First-principles data

- Sr2HfTiO6 [Amm2]: GGA-PBE (remark: doubtful) directional harmonic mean hole mass ⟨1/mh*⟩⁻¹ 1.314 m₀
- In2AlN3 [P-3m1], under an applied pressure of 8 GPa: DFT-LDA (remark: doubtful) directional harmonic mean hole mass ⟨1/mh*⟩⁻¹ 0.648 m₀
- HfSi2O6 [C222]: GGA-PBE (remark: doubtful) directional harmonic mean hole mass ⟨1/mh*⟩⁻¹ 2.269 m₀
- Li2CuTeS3I [Cm]: GGA-PBEsol directional harmonic mean hole mass ⟨1/mh*⟩⁻¹ 0.771 m₀
- Ga6TeSe2S3, sheet, uniaxially strained by +0.8% along a shortest lattice vector: r²SCAN (remark: doubtful) directional harmonic mean hole mass ⟨1/mh*⟩⁻¹ 2.592 m₀
- LaYNb2O8 [P2]: r²SCAN directional harmonic mean hole mass ⟨1/mh*⟩⁻¹ 1.952 m₀
- BaSrCaMgGe2O8 [P3m1]: GGA-PBE (remark: doubtful) directional harmonic mean hole mass ⟨1/mh*⟩⁻¹ 1.732 m₀
- Cd3Zn2S3Se2 [R3m], -4.5% strain applied along the [1-100] axis: GGA-PBEsol directional harmonic mean hole mass ⟨1/mh*⟩⁻¹ 0.242 m₀, total energy per atom referenced to zero strain 9.063 meV atom⁻¹, uniaxial tensile stress (negative in compression) -2.466 GPa